| Compound | Case | Method | Remark | Relative energy ΔE referenced to 0.75 perovskite SrZrO3 and 0.25 perovskite SrHfO3 [meV per formula unit] |
|---|---|---|---|---|
| Hf-substituted perovskite SrZrO3 (2 Hf on Zr sites per 8 formula units) | single quasirandom atomic arrangement, relaxed to σij = 0 | r2SCAN+rVV10 | not checked against measurements | 1.3 |